HSE06@PBE run on hexagonal SiSn(11-20) slab (No. 186), slab thickness 4.2 Å, H-passivated finished: theoretical band gap = 3.34 eV
DFT-PBEsol run on 9R-ZnS(11-20) slab (No. 160), 5.7 Å slab finished: electron affinity = 3.44 eV; vs experimental value: ZnS (phase not stated): electron affinity 3.9 eV (300 K)
DFT-r2SCAN run on tetragonal Al₃As₂Sb (No. 119) finished: lattice constant a = 4.134 Å, lattice constant c = 17.53 Å, density = 3.908 g/cm³, mean distance to the nearest neighbour = 2.509 Å, mean distance from Sb to its 4 nearest neighbours = 2.626 Å
WC run on cubic Al₃Ag(111) slab (No. 221), 18.8 Å slab (remark: doubtful: it includes the strain energy of another functional's geometry) finished: surface energy = 0.79 J/m2